Q: What does r2SCAN meta-GGA give for the Cu-doped Σ3 (110) twist grain boundary of bcc Mo (occupying Mo lattice sites, 1.19 solutes per nm²)?
A: The shortest Cu-Mo distance is 2.67 Å, the Bader charge of the Cu solute is -0.41 e and the expansion normal to the boundary, relative to the clean one is -0.03 Å.